Computed values

fluorinated m-HfO2(-111) slab with F coverage of 18.3 nm⁻², one impact of a neutral 25 eV He atom, at normal incidence onto a 0 K slab, aimed 0.1 Å from the highest Hf, flight line 0.54 Å from F (height 1.8 Å above the top) and 0.10 Å from Hf (at the top) | r²SCAN molecular dynamics (remark: one trajectory, not a mean) | peak recoil kinetic energy of any single F atom in the slab: 6.14 eV